Computed values

Crystal, Symmetry, Case, Functional, Mean in-plane stress (negative in compression) [GPa]
Al7Cu6Co, P2/m, +1.5% (001) biaxial strain, r2SCAN meta-GGA, 2.095
AlIn2N2As, P3m1, +2% (0001) biaxial strain, DFT (PBEsol), 3.410
CrAu3, Pm-3m, "+2% biaxial strain in the (001) plane, other dimensions held", r2SCAN meta-GGA, 5.120
PdCaBN, P4/nmm, +1% (110) biaxial strain, HSE06 hybrid DFT, 2.620
Ti2In2O7, C2/m, "(001)-plane biaxial strain: +2%, cell clamped out of plane", DFT (PBEsol), 5.928
Pt5PdCo6, Immm, +0.8% biaxial strain in the (001) plane, PET-OMat-S (machine-learned potential), 1.782
BiZnPd5, P4/mmm, +3% (001) biaxial strain, r2SCAN meta-GGA, 2.047
Cu4SrBa3O8, Cm, "(010)-plane biaxial strain: +3%, cell clamped out of plane", optPBE-vdW, 5.055